Q: What does RPBE//rev-vdW-DF2 give for the reaction Al(C2H5)(acac)* → Al(acac)* + C2H5* on Al-terminated RuAl(100) (acac: acetylacetonate)?
A: The Ea from the adsorbed reactant is 1.75 eV.

Task: estimate the PBE0-D3(BJ)//ωB97X-D3(BJ) result for the gas-phase reaction between BBr3 and SiH3 yielding BBr2 and SiH3Br by abstraction.
Answer: enthalpy change of the reaction at 298 K 29.7 kJ mol⁻¹

Q: What does r²SCAN+rVV10 give for the reaction BH3(g) → BH2* + H* (dissociative adsorption) at the two atoms of one dimer (bare Ge and bare Ge) on clean Ge(001)-2x1 with its in-plane lattice constant changed by +1.5% (in-plane supercell area 2.64 nm²) (remark: this method missed its lab check on barriers; other bonds change too)?
A: The reverse barrier is 0.17 eV.

Task: estimate the PBE0-D3(BJ) result for the gas-phase reaction Si(OMe)3(OCH2CF3) → Si(OMe)3 + OCH2CF3.
Answer: r(Si-O), leaving ligand, reactant geometry 1.637 Å, total Mayer-Wiberg bond order to the leaving ligand 0.73, relaxed force constant of the breaking bond 467 N/m, total Bader charge of the departing ligand in the reactant complex -0.83 e and vertical electronic dissociation energy (unrelaxed fragments) 525 kJ mol⁻¹

Task: estimate the r²SCAN+rVV10 result for the reaction N-H* + Ru(EtCp)2 → N-Ru(EtCp)* + EtCpH (Ru(EtCp)2 = bis(ethylcyclopentadienyl)ruthenium) at a full inhibitor layer of butylamine (bound by BuNH2 → C4H11N*; 1.7 per nm²) on a-Si3N4 surface bearing 4.3 NH2 groups and 4.3 NH groups per nm² (in-plane cell area 1.16 nm²) (remark: an unconfirmed saddle; one patch of a glass that a learned potential made; the slab has a lower form).
Answer: transition-state Bader charge of the reacting N atom -1.55 e, transition-state Bader charge of the reacting H atom 0.29 e, transition-state Bader charge of the reacting Ru atom 0.80 e and transition-state Bader charge of the reacting C atom -0.13 e

Task: estimate the CCSD(T)//ωB97X-D3(BJ) result for the reaction InHF2(g) + e⁻ → InF2⁺(g) + H(g) + 2e⁻ (remark: not checked against measurements).
Answer: minimum energy thermochemically required for the reaction at 0 K 11.95 eV

Q: What does PBE0-D3(BJ) on r²SCAN+rVV10 geometries give for the reaction Si-O + H2O → Si-OH + H-O of one molecule with one Si-O bond in amorphous MgSiO3 (at one 1.62 Å bond picked as typical, with the attacked Si bonded to 4 O, and the leaving O to 2 Si at an angle of 122° to the bond) (remark: not checked against measurements; a learned potential made the glass; other bonds change too; the search is unsure in glasses with a metal)?
A: The encounter complex energy relative to the infinitely separated molecule and glass is -0.81 eV.

Q: What does r2SCAN give for the Σ3 (110) twist grain boundary in rock-salt TaC (remark: not checked against measurements)?
A: The specific grain boundary energy is 2.776 J m⁻² and the area-normalised excess volume is 0.55 Å.